At the r2SCAN+rVV10 level, a freestanding (001)-oriented monoclinic Hf₀.₅Zr₀.₅O₂ (P21/c) thin film with a thickness of 5 cation layers (alternating Hf and Zr planes, bare surfaces) (remark: not checked against measurements; the k-mesh can miss a band edge) shows an ionisation potential referenced to the higher of the two faces' vacuum levels of 7.32 eV, an ionization energy of the surface with the lower vacuum level of 7.26 eV, an electron affinity of the surface with the higher vacuum level of 3.41 eV, an electron affinity (EA) on the lower-vacuum-level side of 3.35 eV and a calculated VBM–CBM gap (counting any surface states) of 3.92 eV.
At the HSE06 on r2SCAN+rVV10 geometries level, a freestanding (011)-oriented HfO₂ thin film 4 cation layers thick, cut from the ferroelectric orthorhombic Pca2_1 phase (c-axis polarization, per 37 Å² cell: 1 extra F⁻ on the positive side, 1 F in place of O on the negative side) (remark: this method missed its lab check; the k-mesh can miss a band edge) shows a bulk-based ionization potential (IP) of the positive polar face of 9.46 eV and a bulk-referenced IP on the negative side of the polarization of 7.46 eV.
At the HSE06 on r2SCAN+rVV10 geometries level, a freestanding (011)-oriented monoclinic ZrO₂ (P21/c) thin film with a thickness of 8 cation layers (1 O replaced by NH on each surface per 38 Å² cell) (remark: this method missed its lab check; sensitive to the arrangement of H; the k-mesh can miss a band edge) shows an ionization energy from the bulk VBM averaged over both surfaces of 6.98 eV.